First-principles data

According to r2SCAN, a neutral Ge interstitial in La6GeAs3S2 (P-1) (36-atom cell) has a mean density of states in a window of roughly ±0.4 eV centred on EF of 0.305 states/eV per atom.

At the r2SCAN level, an Y-on-Ta substitution (site 3 of 3) in 4Ha-tantalum diselenide (6.25% Y) (remark: doubtful: the cells may differ in a second way, such as a distortion that only some of them made, so their differences needn't come from the stated change) shows a mean density of states in a window of roughly ±0.4 eV centred on EF of 0.521 states/eV per atom.

At the PBEsol level, a neutral vacant Pd site in cubic Zn₄PdSc (F-43m, No. 216) (24-atom cell) shows a mean density of states in a window of roughly ±0.4 eV centred on EF of 0.555 states/eV per atom.

At the GFN1-xTB (tight binding) level, orthorhombic Mo₃TiS₈ (Pmm2, No. 25) shows a mean density of states in a window of roughly ±0.4 eV centred on EF of 0.426 states/eV per atom.

According to OFR2, hexagonal Co₅Si₃ (P6₃/mcm, No. 193) has a mean density of states in a window of roughly ±0.4 eV centred on EF of 0.838 states/eV per atom, a spin polarization near the Fermi level of -55.97 % and a largest single-site spin moment (m_max) of 0.928 Bohr magnetons.

At the PBEsol level, a Cr-on-Mo substitution in Chevrel-phase Mo₆SrSe₈ (1 in 12) shows a mean density of states in a window of roughly ±0.4 eV centred on EF of 0.431 states/eV per atom.

According to r2SCAN+rVV10, Cu substituting for V in V2AlC MAX phase (P63/mmc) (1 in 16) has a mean density of states in a window of roughly ±0.4 eV centred on EF of 0.524 states/eV per atom.

According to PBEsol, rhombohedral In₃MgSr₄ (R-3m, No. 166) has a mean density of states in a window of roughly ±0.4 eV centred on EF of 0.627 states/eV per atom.